Computed values

a free-standing (-111) film of 6 cation layers cut from monoclinic (P21/c) HfO2, bare, doped with 2 Nd for Hf and 1 O vacancy per 44 Å² cell, dopants in the outermost cation layer
functional: one-shot HSE06 on r²SCAN+rVV10 orbitals and geometries
remark: the same calculation in r2SCAN+rVV10 missed its lab check
segregation energy from the film's middle (negative if favorable): -1.425 eV per Nd

MeOH adsorbed on bare α-MoO3(010), molecular adsorption, coverage 0.77 nm⁻²
functional: ωB97M-V//r²SCAN+rVV10
adsorption energy E_ads (negative = exothermic): -0.39 eV

β-Si3N4(0001) surface with 6.0 OH groups and 6.0 NH groups per nm², etch step (*N)2(*NH)Si(OH) + HCl(g) → (*N)(*NH)SiCl(OH) + *NH (HCl breaking the Si-N back bond (to *N)), cell area 1.50 nm²
functional: rev-vdW-DF2//r²SCAN+rVV10
remark: not checked against measurements; the surface is metastable, as it has a lower form
adsorption energy of the pre-reaction complex (negative if exothermic): -0.33 eV
energy of the product state with respect to the non-interacting reactants: 0.46 eV

2H-WS2 (space group P63/mmc, hexagonal), zirconium substituting for tungsten
functional: r²SCAN+rVV10 with HSE06 band edges
remark: such peaks were too low in GaN
peak emission energy E_em for hole capture at charge -2 (if radiative): 0.80 eV

α-cristobalite SiO2(101) with OSiMe3 and OH coverages of 2.4 and 2.4 nm⁻², surface Si atom (bonded to O and 2 C, and to C of the adsorbate; 1.4 Å below the adsorbate-free surface's top heavy atom) beside reacted 3-hexyne (turned into C7H13 (with CH3 from the slab, on Si)), coverage 0.61 × 10¹⁴ cm⁻²
functional: HSE06 ΔSCF on r²SCAN+rVV10 geometries
remark: its lab check passed, but had no case like this; one of several forms of this termination; other products may be lower
Si 2p3/2 core ionization energy (relative to the vacuum level of the surface with no adsorbate, calibrated using one experimental peak): 105.45 eV
Si 2p3/2 CLS relative to the substrate component: -2.42 eV

ordered Hf0.5Zr0.5O2 (space group Pc, monoclinic), yttrium substituting for zirconium neighboring a vacancy on the oxygen sublattice, ferroelectric orthorhombic phase with alternating (001) planes of Hf and Zr, q = +1, at the O site neighboring 2 Zr at 2.04–2.16 Å and 1 Hf at 2.13 Å
functional: r²SCAN
remark: such values missed their lab check
initial-state O 1s core-level binding energy shift relative to the pristine crystal for an atom 3.0 Å from the defect center: 0.27 eV
initial-state O 1s core-level binding energy shift relative to the pristine crystal for an atom 3.1 Å from the defect center: 0.19 eV
initial-state O 1s BE shift vs. pristine bulk (one atom at 3.2 Å from the defect center, lower-valued of 2 distinct environments there): 0.08 eV
O 1s BE(defective) − BE(pristine), initial state only, single atom, higher-valued of 2 kinds of site at 3.2 Å from the defect centre: 0.56 eV
initial-state O 1s core-level binding energy shift relative to the pristine crystal for an atom 3.3 Å from the defect center: 0.25 eV
initial-state O 1s core-level binding energy shift relative to the pristine crystal for an atom 3.4 Å from the defect center: 0.16 eV

the gas-phase dissociation AlCl2(NEtMe) → AlCl2 + NEtMe
functional: B2GP-PLYP-D3(BJ)//ωB97X-D3(BJ)
remark: not checked against measurements
BDE at 0 K: 3.98 eV

4H-SiC (space group P63mc, hexagonal), boron substituting for carbon, charge-state-specific ground-state geometry
functional: HSE06
remark: not checked against measurements
relaxation volume for q = -1, E_F at the VBM: 5.2 Å³
V_rel (q = -1, E_F = CBM): 4.9 Å³
dE_f/dε_∥ ((001) biaxial strain, tension positive, charge state -1, E_F = E_VBM): -105 meV/%
strain coefficient of the formation energy for uniaxial stress along [100], tension positive, charge state q = -1, E_F = VBM: -41 meV/%

alpha-Al2O3, vacancy on the oxygen sublattice, overall spin moment 1 μB when the defect charge is -1, 0 μB when it is -2
functional: DD-r²SCAN
remark: one charge is never the lowest (negative U); a lower electronic state was found; such values missed their lab check
luminescence band width at 0 K for capture of a hole by the defect with charge -2: 0.73 eV

decomposition of surface-bound N2 to 2 surface-bound nitrogen atoms on Rh(111) already carrying 11.9 F per nm², supercell area of 1.01 nm²
functional: harmonic transition-state theory on optB88-vdW//rev-vdW-DF2
remark: the same calculation in rev-vdW-DF2 missed its lab check on clean surfaces' barriers; the layer rearranges into a higher form than its reference, and a lower one may exist
base-10 logarithm of the forward reaction rate constant in s⁻¹ at 200 °C: -38.0
base-10 logarithm of the forward reaction rate constant in s⁻¹ at 300 °C: -29.3
base-10 logarithm of the forward reaction rate constant in s⁻¹ at 400 °C: -23.2
lg(k_rev/s⁻¹) at 300 °C, site-normalised, unit coverages: -15.2
log10(reaction probability per collision from the gas) at 300 °C, site blocking by the layer ignored: -40.8

c-In2O3, vacancy on the indium sublattice, 6-coordinate In site, mean In–O bond length 2.19 Å, spin-only moments 0 μB (charge -1) and 1 μB (charge -2), charge -1 in a higher-lying local minimum
functional: r²SCAN
remark: one charge is never the lowest (negative U); a lower electronic state was found; less sure for a partly filled level; the host also self-traps holes; from an extrapolated curve; such barriers missed their lab check, and real ones can be far lower
classical hole trapping barrier from configuration-coordinate potential energy curves, defect charge -2 before capture: 0.01 eV

gas-phase reaction Sr(C5Me5)2 + HF → Sr(C5Me5)F + C5Me5H
functional: transition-state theory on r²SCAN-D4//PBE0-D3(BJ)
remark: not checked against measurements; the saddle lies below the separated products; the reactants first form a complex; the barrier from the reactants' complex may be much higher; at the collision or kT/h limit
log10(k_obs/s⁻¹) under pseudo-first-order conditions, 100 Pa co-reactant, 400 °C: 6.9

A-La2O3, nitrogen substituting for oxygen neighboring nitrogen substituting for oxygen, charge-state-specific ground-state geometry
functional: DD-r²SCAN
remark: the pair may not be bound; not checked against measurements
relaxation volume for q = -2, E_F at the VBM: 7.4 Å³
V_rel (q = -2, E_F = CBM): 6.4 Å³
dE_f/dε_∥ ((001) biaxial strain, tension positive, charge state -2, E_F = E_VBM): -166 meV/%
dE_f/dε for uniaxial stress ∥ [100] (ε > 0 in tension, q = -2, E_F = E_VBM, min. over orientations): -36 meV/%
formation energy change per unit tensile strain under [100] uniaxial stress, highest value over orientations, q = -2, E_F at the valence band maximum: -30 meV/%

gaseous BBr3(OMe2), name: tribromo(dimethyl ether)boron
functional: ωB97X-D3(BJ)
zero-point vibrational energy: 2.450 eV

amorphous In-Ga-O with In:Ga = 1:5, Ga atom (neighbours O at 1.81, 1.84, 2.01 and 2.04 Å; nearest metal Ga at 2.82 Å; 3.49 Å from the defect) at an O vacancy (charge +1; the missing O was bonded to 3 Ga; nearest metals Ga at 1.5 Å, Ga at 1.9 Å, Ga at 2.1 Å, Ga at 3.2 Å and Ga at 3.5 Å)
functional: HSE06 on r²SCAN geometries
remark: not checked against measurements; a learned potential made the glass; this method's Ga and In couplings were 30 to 70% too small in two measured radicals; the isotropic part lacks core polarization; this form is never the stable one in HSE06
⁶⁹Ga Fermi-contact hyperfine constant: 89.0 MHz
smallest-magnitude principal value of the ⁶⁹Ga hyperfine tensor: 84.0 MHz
⁶⁹Ga hyperfine principal value (intermediate in magnitude): 84.0 MHz
⁶⁹Ga hyperfine principal value (largest in magnitude): 99.0 MHz

Hacac adsorbed on Ni/Si-terminated NiSi(111), Hacac: acetylacetone (enol)
functional: rev-vdW-DF2
remark: this method missed its lab check on binding energies
ΔG of adsorption at 200 °C and a pressure of 10 Pa, harmonic adsorbate model: -0.16 eV
ΔG of adsorption at 300 °C and a pressure of 10 Pa, harmonic adsorbate model: 0.16 eV
ΔG of adsorption at 400 °C and a pressure of 10 Pa, harmonic adsorbate model: 0.47 eV

trimethyl(pyrrolidino)silane adsorbed on bare Cu(111), coverage 0.67 per nm², intact
functional: r²SCAN+rVV10
E_def,surf: 0.16 eV
E_def(adsorbate): 0.24 eV
E_int between the deformed adsorbate and surface: -1.46 eV
adsorption energy contribution from nonlocal vdW correlation: -0.71 eV

gas-phase reaction SiCl3(CH2CH2CH3) + Si(OSiH3)3 → SiCl2(CH2CH2CH3) + SiCl(OSiH3)3, second reactant: a molecular model of an E′ centre, which is a threefold Si with an unpaired electron; surface modeled: silica
functional: PBE0-D3(BJ)//ωB97X-D3(BJ)
remark: not checked against measurements
enthalpy of reaction at 298 K: -31.2 kJ mol⁻¹

a Zn vacancy with added 2 H near the interface of amorphous Al2O3 on amorphous InGaZn4O7, 2.4 Å into the amorphous InGaZn4O7 from interface 1
functional: TASK
remark: one site in one model; one charge is only metastable; the glass itself may hold the carrier; the same calculation in HSE06 missed its lab check
E(+1/0) − E_V, with E_V of amorphous InGaZn4O7: -0.82 eV

the aqueous reaction H2O + GeH(OH)2(SiH3) → H2 + Ge(OH)3(SiH3), undissociated molecules at 1 mol/L in pure water, no explicit solvent
functional: LC-ωPBE-D3(BJ)/SMD//B3LYP-D4
remark: checked against only a few measurements
reaction Gibbs energy Δ_rG at 25 °C: -20.0 kJ mol⁻¹

adsorbed CN on the Al/Ni-terminated (110) surface of NiAl, supercell area of 0.94 nm²
functional: optB88-vdW//rev-vdW-DF2
remark: not checked against measurements; at best metastable in rev-vdW-DF2; lies above a mixture of thinner and denser layers in rev-vdW-DF2; may be far too high, as forms that rebuild the surface were set aside
integral formation energy per adsorbate at 11.7 nm⁻² coverage, vs. CH4(g), NH3(g) and H2(g): 3.03 eV

Al(N(CH3)2)2 adsorbed on Al-terminated θ-CuAl2(001)
functional: r²SCAN+rVV10//rev-vdW-DF2
remark: the same calculation in rev-vdW-DF2 missed its lab check
formation energy (reference phases: Al(s), CH4(g), NH3(g), H2(g)): 1.98 eV

atomic N coadsorbed with 5.9 preadsorbed NH per nm² on Ru(0001), supercell area of 1.02 nm²
functional: r²SCAN+rVV10//rev-vdW-DF2
remark: the same calculation in rev-vdW-DF2 missed its lab check on clean surfaces
energy of formation from NH3(g) and H2(g): 0.21 eV
shift in adsorption energy vs. the clean surface (positive if weaker): 0.59 eV

cubic BAs (space group F-43m, cubic), phosphorus substituting for boron, 1 × 10²⁰ cm⁻³ defects in the +1 charge state, 1 unpaired electron each, excluding scattering by free carriers
functional: PBEsol (partly with r²SCAN force constants) + T-matrix and Boltzmann transport
remark: the same calculation in r2SCAN missed its lab check on dopants that give free carriers; leaves out scattering by the defect's spin or reorientation; rough, as its electronic state depends on the k-points
average inverse relaxation time for phonon-defect scattering at 1.5 THz (mass term only): 0.019 ns⁻¹
average inverse relaxation time for phonon-defect scattering at 2 THz (mass term only): 0.064 ns⁻¹
average inverse relaxation time for phonon-defect scattering at 3 THz (mass term only): 0.44 ns⁻¹
average inverse relaxation time for phonon-defect scattering at 4 THz (mass term only): 2.7 ns⁻¹
average inverse relaxation time for phonon-defect scattering at 6 THz (mass term only): 3.4 ns⁻¹
average inverse relaxation time for phonon-defect scattering at 8 THz (mass term only): 0.86 ns⁻¹

LaF3(0001), reaction LaH2* + F* + SiH4(g) → LaH3* + SiH3F(g) at a top La atom (originally bonded to 9 F), 1.33 nm² cell
functional: r²SCAN+rVV10
remark: not checked against measurements
ΔE_uptake of the ligand: 1.27 eV

the gas-phase silylation Ga(CH3)3 + Si2H6 → Ga(SiH3)(CH3)2 + SiH3CH3
functional: transition-state theory with Eckart tunneling on PW6B95-D3(BJ)//ωB97X-D3(BJ)
remark: not checked against measurements
log₁₀[k_∞(100 °C)/(cm³ molec⁻¹ s⁻¹)]: -33.4
log₁₀[k_∞(200 °C)/(cm³ molec⁻¹ s⁻¹)]: -29.4
log₁₀[k_∞(300 °C)/(cm³ molec⁻¹ s⁻¹)]: -26.8
log₁₀[k_∞(400 °C)/(cm³ molec⁻¹ s⁻¹)]: -24.9

monoclinic Ga2O3, copper substituting for gallium, neutral defect with 2 unpaired electrons on the octahedrally coordinated Ga site, at 1×10²⁰ cm⁻³, orientation-averaged
functional: r²SCAN + T-matrix and Boltzmann transport
remark: this method missed its lab check; leaves out scattering by the defect's spin or reorientation
200 K lattice thermal conductivity: 30.6 W m⁻¹ K⁻¹
400 K lattice thermal conductivity: 13.2 W m⁻¹ K⁻¹
600 K lattice thermal conductivity: 8.48 W m⁻¹ K⁻¹

vacancy-compensated Eu-doped Pca2₁ Hf0.5Zr0.5O2, Eu on 6.25% of cation sites and vacancies on 1.56% of O sites, mechanically free, single Hf15Zr15Eu2O63 SQS, monodomain, long axis as 1, polarization as 3, sign of P taken from the fluorite reference
functional: PBEsol
remark: not checked against measurements
d33 piezoelectric coefficient: -2.5 pm/V
d31 piezoelectric coefficient: -1.8 pm/V
d32 piezoelectric coefficient: -2.8 pm/V
d15 piezoelectric coefficient: -2.7 pm/V
d24 piezoelectric coefficient: 8.6 pm/V
effective thin-film piezoelectric constant d33,f, clamped in plane, along c: -4.05 pm/V

gaseous AuBr2, name: gold dibromide
functional: ωB97M-V//ωB97X-D3(BJ)
remark: not checked against measurements; includes a large, rough spin-orbit shift; a ground state's spin is unsure; the ion may have a lower form
ionization energy (adiabatic, cation rearranged): 9.91 eV

HfB2 (space group P6/mmm, hexagonal), neutral vacancy on the hafnium sublattice, rich limits from the elemental reference phases or the onset of spontaneous vacancy formation, neglecting secondary compound phases
functional: RPBE on r²SCAN geometries
remark: not checked against measurements; may not be converged with the cell's size
Hf-rich formation energy: 4.33 eV
B-rich formation energy: 1.39 eV

gaseous Ni(CO), name: carbonylnickel
functional: CCSD(T)//ωB97X-D3(BJ)
remark: not checked against measurements; a large triples correction
vertical ionisation energy (VIE): 8.03 eV

free-standing fluorite (Fm-3m) CeO2(100) slab with 6 cation layers, adsorbate density 4 H2O/29 Å² on each face
functional: r²SCAN+rVV10
remark: not checked against measurements
mean nearest-neighbor cation–anion distance in cation layer 1 from the surface (two-face average): 2.356 angstrom
mean nearest-neighbor cation–anion distance in cation layer 2 from the surface (two-face average): 2.347 angstrom
mean nearest-neighbor cation–anion distance in cation layer 3 from the surface (two-face average): 2.350 angstrom